First-principles data

Compound; Symmetry; Case; Method; Remark; Result
wurtzite AlN; P63mc; nitrogen vacancy defect neighboring zinc substituting for aluminum, in the q = -2 charge state; r²SCAN; such values missed their lab check; "initial-state ΔE_B(N 1s) w.r.t. perfect crystal (avg. of 2 atoms at r = 2.6 Å from defect center, lower-valued of 2 site types at this r) -1.45 eV; initial-state N 1s core-level binding energy shift relative to the pristine crystal for an atom 2.6 Å from the defect center (higher value of 2 inequivalent site types at that distance) -1.23 eV; defect-induced change in the 1s binding energy of one nitrogen atom 3.0 Å from the center of the defect (initial-state model, relative to the perfect crystal) -1.22 eV; mean initial-state N 1s binding energy shift of 2 atoms at 3.1 Å from the defect centre, relative to the pristine crystal -0.78 eV; mean initial-state N 1s binding energy shift of 2 atoms at 3.4 Å from the defect centre, relative to the pristine crystal -1.14 eV; mean initial-state N 1s binding energy shift of 2 atoms at 3.5 Å from the defect centre, relative to the pristine crystal -0.75 eV"
oxygen-deficient ferroelectric o-phase ZrO2 (Pca2_1), uncompensated, O-site vacancy fraction 3.12%; -; (111) thin film, ε_biaxial = -2%, Zr32O62 supercell, coherent switching by interchange of the polar and spacer layers; DFT-LDA; "the same calculation in r2SCAN+rVV10 missed its lab check; real films switch at far lower fields"; "theoretical intrinsic coercivity from the steepest slope of the polarization-reversal path, forward 10.1 MV/cm; intrinsic coercive field for backward switching, from the steepest slope of the energy path 9.7 MV/cm"
Al3GaP4; P-43m; platinum substituting for gallium, alloy with an ordered atomic arrangement; r²SCAN; -; "net atomic charge of Pt from Bader analysis, defect charge state +2 -0.23 e; net atomic charge of Pt from Bader analysis, defect charge state -2 -0.40 e"
Ta2N; P-3m1; isolated [0001] nanowire with a diameter of 0.65 nm, made, 12 atoms per unit cell, composition Ta8N4; r²SCAN; magnetic here, unlike the bulk, perhaps spuriously; "mean bond-length relaxation (d_relaxed − d_ideal)/d_ideal from the ideal cut -4.3 %; maximum transverse internuclear separation d_max in the wire 5.0 Å"
TiCl4 on the CH3-modified Al3Ti(110) slab (aluminum termination, initial CH3 surface density 7.1 per nm²); -; simulation cell of 1.4 nm² in the surface plane; rev-vdW-DF2; "this method missed its lab check on clean surfaces; the layer has a lower arrangement that the search missed; the layer is metastable"; E_ads (negative if bound) -0.34 eV
amorphous In-Ga oxide (In:Ga = 1:1); -; O atom (bonded to 2 In and 1 Ga at 1.79 to 2.17 Å), defect-free, quenched sample 7; r²SCAN; "such values missed their lab check; a learned potential made the glass"; "NQCC C_Q for ¹⁷O 5.43 MHz; asymmetry η_Q of the quadrupole coupling tensor 0.38"
a C dangling bond (backed by three Si, a C adatom on the hollow site) near the interface of SiO2 on the polar faces of 4H-SiC (model 3); -; 0.5 Å into the amorphous SiO2 from interface 1, the Si face, (0001), of 4H-SiC against SiO2, total charge 0, reaction: C• + H2 → C-H + H; r²SCAN; "one path at one site in one model; the products have a lower arrangement; the same calculation in HSE06 missed its lab check"; reverse barrier 0.38 eV
gas-phase ion-pair formation e⁻ + TeH(OtBu) → TeH⁻ + OtBu⁺ (rearranged) + e⁻; -; -; B2GP-PLYP-D3(BJ)//ωB97X-D3(BJ); not checked against measurements; thermochemical threshold E_th(0 K) 6.00 eV
H_O substitution in the TiN(001)/amorphous ZrO2/TiN(001) sandwich containing 5.2 extra O per nm²; -; 1.9 Å from the outermost electrode layer at interface 1, site with 1 Ti + 2 Zr nearest neighbours, areal density 8.6×10¹³ cm⁻²; HSE; "one site in one model; includes a wider rearrangement of the stack; only its sign was checked against measurements"; electron injection barrier shift (positive = EWF increase) -0.16 eV
amorphous gallium zinc oxide with an atomic Ga:Zn ratio of 1:1; -; "O atom (neighbours Ga at 1.84 Å (which has 4 O), Zn at 1.92 Å (3 O), Zn at 1.93 Å (4 O); 2.82 Å from the defect) at an O vacancy holding one H (charge -1; as H on metal; the missing O was bonded to 1 Ga and 3 Zn; nearest metals Zn at 1.7 Å, Zn at 1.9 Å, Ga at 2.2 Å, Zn at 2.6 Å and Ga at 3.2 Å)"; r2SCAN ΔSCF; "not checked against measurements; a learned potential made the glass; metals trap two of the electrons; without the cell's charged background, about 0.2 eV higher per unit of positive charge"; O 1s XPS binding energy shift vs. the mean over O atoms in the defect-free film -0.47 eV
adsorbed CO on Mo(110) with preadsorbed C at 11.6 atoms/nm²; -; simulation cell of 1.12 nm² in the surface plane; rev-vdW-DF2; "this method missed its lab check on clean surfaces; the surface itself rearranges; the layer rearranges into a lower form than its reference; the search may have missed a lower arrangement of the layer; may include a further rebuilding of the surface"; "E_ads (negative if bound) -1.80 eV; ΔΔE_ads vs. clean surface (positive = weaker binding) 0.17 eV"
bilayer of GaSe-type In2SeTe (Se-In-In-Te from the bottom) sliding from AbbA BccB to AbbA CaaC stacking; -; stacking written from the bottom layer up, anion sites capitalized; r2SCAN+rVV10; -; lattice parameter fixed to that of the isolated monolayer 4.154 Å